Se on O's site in monoclinic ZrO2 (space group P21/c) (charge +3, spin 1/2, on the O site with 3 Zr at a mean 2.09 Å, about C1 symmetry, nucleus: Se with 2 O at 1.90 to 2.04 Å and 4 Zr at 2.58 to 3.03 Å, part of the defect and with the most spin) was studied in DD-PBE0 on HSE06 geometries (remark: this charge is never the stable one), where its spin-up minus spin-down electron count in the atom's Voronoi cell equals 0.474 electrons.

Within RPBE//rev-vdW-DF2, the splitting of adsorbed WO₂ into adsorbed WO and one O adatom on the Si-terminated (112) face of tetragonal WSi₂ precovered with oxygen at an areal density of 12.1 atoms/nm² (1.24 nm² cell) (remark: this method puts whole depositions too far uphill; the surface itself rearranges; the layer rearranges into a higher form than its reference, and a lower one may exist; an adsorbed state may be short-lived; may include a further rebuilding of the surface) is found to have a reaction energy relative to isolated adsorbed species, without coadsorbate interactions of 1.43 eV.

4H-SiC (P63mc) doped with 7.6×10²⁰ cm⁻³ O (1.56% of the Si sublattice) (periodic array of neutral dopants, site beside 4 C (hexagonal), at the undoped r2SCAN lattice, site symmetry m, no spin-orbit coupling) was studied in LAK on r²SCAN geometries (remark: not checked against measurements; another form is close in energy, and other methods may prefer it), where its calculated center energy of the second-lowest minority-spin in-gap band relative to Ev equals 2.73 eV, its calculated onset of the second-lowest minority-spin impurity band within the bandgap above E_VBM equals 2.66 eV, its calculated E_top − E_VBM of the second-lowest minority-spin impurity band in the gap equals 2.88 eV, its electron occupancy of the next-to-lowest minority-spin impurity band in the gap equals 0.0 %, its O character of the second-lowest minority-spin in-gap impurity band equals 10 % and its share of the second-lowest minority-spin intragap impurity band carried by the host atoms adjacent to the O dopant equals 50 %.

Au on Sc's site in cubic Sc2O3 (space group Ia-3) (on the 24d site with 6 O neighbours at a mean 2.12 Å) was studied in r²SCAN with HSE06 band edges, where its E_ZPL (hole capture, initial charge -2) equals 3.08 eV, its lattice relaxation energy for hole capture by the -2 charge state equals 1.29 eV, its mean phonon energy ħω for hole capture at q = -2 equals 45 meV, its classical hole capture barrier from the configuration coordinate diagram (initial charge -2) equals 0.62 eV and its PL FWHM (300 K, hole capture, initial charge -2) equals 0.68 eV.

Within transition-state theory with Eckart tunneling on r²SCAN-D4//ωB97X-D3(BJ), the gas-phase abstraction Ir(Me-amd)(CO)2 + O → Ir(CH3NC(CH2)NCH3)(CO)2 + OH (Me-amd: N,N'-dimethylacetamidinate) (remark: not checked against measurements; overstated, as the saddle lies below the reactants) is found to have a log10 of the bimolecular rate constant in cm³/(molecule·s) at 100 °C (high-pressure limit) of -9.2, a log10 of the bimolecular rate constant in cm³/(molecule·s) at 200 °C (high-pressure limit) of -9.2, a log10 of the bimolecular rate constant in cm³/(molecule·s) at 300 °C (high-pressure limit) of -9.2 and a log10 of the bimolecular rate constant in cm³/(molecule·s) at 400 °C (high-pressure limit) of -9.2.

gaseous Co(CO)(NO)(PMe3) (name: carbonyl(nitrosyl)(trimethylphosphine)cobalt) was studied in binary-encounter-Bethe (BEB) theory on Hartree-Fock orbitals with an ωB97M-V threshold (remark: not checked against measurements; its ionization threshold is unsure; spin-contaminated), where its maximum total ionisation cross section by electron impact equals 19.2 Å² and its electron kinetic energy at the ionisation cross-section peak (E_peak) equals 88 eV.

Within CCSD(T)//ωB97X-D3(BJ), the gas-phase dissociative ionization e⁻ + PMe2(NEt2) → PMe(NEt2)⁺ + CH3 + 2 e⁻ (remark: not checked against measurements) is found to have a thermodynamic threshold (T = 0 K) of 8.93 eV.

solid Ag2(C10H19N2)2 (C10H19N2 has SMILES CC(C)(C)N=C1CCC(C)(C)[N-]1) (molecular crystal, space group P21/c, 2 formula units per primitive cell) was studied in PBE0-D4//rev-vdW-DF2 (remark: the same calculation in rev-vdW-DF2 missed its lab check on differences between like compounds; melting and decomposition are ignored; this method overstates metal-organics' vapor pressures, on average over tenfold; a very soft mode may overstate the entropy and pressure), where its log₁₀[p_vap(25 °C)/Pa] equals -6.5, its log₁₀[p_vap(200 °C)/Pa] equals 2.4, its log₁₀[p_vap(250 °C)/Pa] equals 3.9, its log₁₀[p_vap(300 °C)/Pa] equals 5.0 and its solid–vapour equilibrium temperature at 1 Torr equals 463 K.

The reaction NiH* + F* + H2(g) → NiH2* + HF(g) at a top Ni atom (originally bonded to 5 F) on NiF2(110) (1.20 nm² cell) was studied in HSE06-D3(BJ)//r²SCAN+rVV10 (remark: not checked against measurements), where its ligand-uptake reaction energy equals 1.10 eV.

An O atom (bonded to 3 In and 1 Ga at 2.00 to 2.31 Å) in amorphous InGaO_x (In/Ga = 2/1) (defect-free, quenched sample 3) was studied in r²SCAN with semicore states (remark: such values missed their lab check; a learned potential made the glass), where its electric quadrupole coupling constant C_Q of the O-17 nucleus equals -1.62 MHz.

adsorption of SiH₂Cl₂ on GaAs(100)-(2×2) with As–As dimers, each bonded to one H (coverage 0.78 per nm², intact) was studied in r²SCAN+rVV10, where its shortest nonbonded Si···As distance between adsorbate Si and surface As equals 3.70 angstrom, its largest Si-Cl bond length change, adsorbed minus free molecule equals 0.009 angstrom and its largest Si-H bond length change, adsorbed minus free molecule equals -0.003 angstrom.

Within ωB97M-V//ωB97X-D3(BJ), gaseous NbF5(NCMe) (name: (acetonitrile)pentafluoroniobium) (remark: not checked against measurements; the ion may have a lower form) is found to have an adiabatic electron affinity (anion is a weakly bound complex of fragments) of 1.61 eV.

Within TASK on r²SCAN geometries, R3m InGaZnO₄ with Ti substituted for 4% of the In atoms (4.9×10²⁰ cm⁻³) (crystal with Ga and Zn in separate layers, periodic array of neutral dopants, at the undoped r2SCAN lattice, no spin-orbit coupling) (remark: not checked against measurements; dopant states pin the Fermi level, so the carrier count is an estimate) is found to have a mean energy of the second-lowest Ti d level in the conduction band relative to the VBM of 3.48 eV, a bottom of the second-lowest titanium d level in the conduction band above the valence band edge of 3.38 eV, an E_top of the second-lowest Ti d conduction-band level − E_VBM of 3.51 eV, an occupancy of the next-lowest Ti d level in the conduction band of 0.0 % and a Ti weight of the second-lowest Ti d level in the CB of 83 %.

gaseous Mo(MeCp)2 (name: bis(methylcyclopentadienyl)molybdenum) was studied in PBE0-D3(BJ)//ωB97X-D3(BJ), where its EA (adiabatic) equals 0.42 eV.

Within RPBE ΔSCF on r²SCAN+rVV10 geometries, a surface Mo atom (bonded to 2 O and 10 Mo, and to C of the adsorbate; 1.0 Å below the adsorbate-free surface's top heavy atom) beside reacted Hf(MeCp)2Me(OMe) (split into C13H17HfO (on Mo and O) and CH3 (on Mo)) on Mo(110), with half a layer of O in threefold hollows (2×1) (coverage 0.55 per nm²) (remark: its lab check passed, but had no case like this; other products may be lower) is found to have a Mo 3d5/2 binding energy (referenced to the Fermi level, calibrated to one measured line) of 228.33 eV and a Mo 3d5/2 binding energy shift relative to the substrate peak of 0.43 eV.

The Al–vacancy complex (Al_{Si}–V_{O}) in hafnon (HfSiO₄) (charge 0, spin 1/2, about Cs symmetry, nucleus: O with 1 Si at 1.65 Å and 2 Hf at 2.15 to 2.24 Å, 3.85 Å from the atom with the most spin) was studied in HSE06, where its ¹⁷O HFC principal value Aii (lowest in magnitude) equals -11.2 MHz, its intermediate-magnitude principal value of the ¹⁷O hyperfine tensor equals -11.4 MHz, its ¹⁷O principal hyperfine coupling constant (largest in magnitude) equals -17.8 MHz and its core spin-polarisation contribution to A_iso(¹⁷O) equals 0.86 MHz.

Within optB86b-vdW on r²SCAN geometries, Mg diffusion by exchange with a vacancy in trigonal V₂N (space group P3̄1m, No. 162) (on V's site, paired with a vacancy of V) (remark: not checked against measurements; activation energies built on it missed their lab check) is found to have a migration barrier within the (001) plane of 2.72 eV, an upper bound on the 3D migration barrier of 2.72 eV and an energy of the highest solute–vacancy exchange transition state above the lowest-energy solute–vacancy pair of 1.39 eV.

Within r²SCAN molecular dynamics, a recoil event initiated on the oxygen sublattice of InGaZnO₄ (layered, Ga/Zn-ordered structure, axes b < a < c, bonded to 2 Ga and 2 Zn, 182-atom cell at 0 K, kicked along [0.73 1 0.09], 38° from pointing at a bonded neighbour, on a line that passes 0.5 Å from the O atom 3.2 Å ahead, one trajectory after a recoil of 15.7 eV) (remark: may be off, as a trajectory didn't conserve energy well; may depend on the k-points and the cell's size) is found to have a potential energy relative to the perfect crystal at 28.78 fs of 11.42 eV, a potential energy relative to the perfect crystal at 42.28 fs of 9.22 eV, a potential energy relative to the perfect crystal at 63.67 fs of 10.78 eV, a potential energy relative to the perfect crystal at 95.78 fs of 12.10 eV, a potential energy relative to the perfect crystal at 140.77 fs of 10.40 eV and a potential energy relative to the perfect crystal at 208.27 fs of 9.63 eV.

the reaction TiCpCl3* → Ti(cyclo[CCHCHCHCH])Cl3* + H* on Si-terminated C54-TiSi2(111) precovered with 5.1 I per nm² (1.36 nm² cell) was studied in harmonic transition-state theory on r²SCAN+rVV10//rev-vdW-DF2 (remark: the same calculation in rev-vdW-DF2 missed its lab check on clean surfaces' barriers; the barrier may be too high, as the path starts above the reactants' lowest state; the surface itself rearranges; the layer rearranges into a higher form than its reference, and a lower one may exist; may be too fast, as any rise to the separated fragments isn't counted), where its log₁₀ of the forward rate constant kf (s⁻¹) at 200 °C equals -5.8, its log₁₀ of the forward rate constant kf (s⁻¹) at 300 °C equals -2.7, its log₁₀ of the forward rate constant kf (s⁻¹) at 400 °C equals -0.5 and its log10 of the reactive sticking probability at 300 °C, assuming no blocking by the layer equals -14.9.

Within r2SCAN, trigonal Ni₂Al₃ (space group P3̄m1, No. 164) (D513 structure, in shear on (11-20) along [0001], other stresses relaxed) (remark: the indices depend on the axes' setting, which may be turned 180° about c from the usual one) is found to have a shear modulus G at small strain of 103 GPa.

Within DD-r²SCAN, Si on Y's site next to interstitial O in cubic Y2O3 (space group Ia-3) (in its lowest form at each charge) (remark: not checked against measurements) is found to have a transition level ε(+1/−1) measured from the VBM of 2.43 eV, a rate of change with pressure of ET − EV for the (+1/-1) level of 23 meV/GPa and a d[EC − ε(+1/-1)]/dP of 6 meV/GPa.

Al on La's site next to Ge on La's site in hexagonal La2O3 (space group P-3m1) (charge 0, spin 1/2, about C1 symmetry, nucleus: La with 7 O at 2.38 to 2.80 Å, 5.42 Å from the atom with the most spin) was studied in HSE06 (remark: this charge is never the stable one), where its spin-up minus spin-down electron count in the atom's Voronoi cell equals 0.003 electrons, its local p-channel spin population (PAW-sphere projection) equals 0.001 electrons and its integrated d spin density inside the atomic PAW sphere equals 0.001 electrons.

Within r²SCAN molecular dynamics, a recoil event initiated on the boron sublattice of cubic BN (space group F4̄3m, No. 216) (bonded to 4 N, 184-atom cell at 0 K, kicked about 3° off [110], 38° from pointing at a bonded neighbour, on a line that passes 0.1 Å from the B atom 2.5 Å ahead, one trajectory after a recoil of 27.1 eV) is found to have a number of B lattice sites left unoccupied of 1, a number of N lattice sites left unoccupied of 0.00, a residual misplaced atom count (interstitial, shifted or anti-site) of 1, a number of replacement atoms (excluding antisites) of 0.00 and a final PKA displacement of 3.0 angstrom.

A C atom (in C2H5; bonded to 2 H and C, and to Zn of the surface) of the adsorbed product of the step ZnEt2 → ZnEt* + Et* on adsorbate-free wurtzite-type ZnO(101̄0) (coverage 0.75 per nm²) was studied in HSE06 ΔSCF on r²SCAN+rVV10 geometries (remark: its lab check passed, but had no case like this; the product may have lower forms), where its C 1s core-level binding energy (CLBE, from the surface's pre-adsorption vacuum level, aligned to one measured peak) equals 288.16 eV.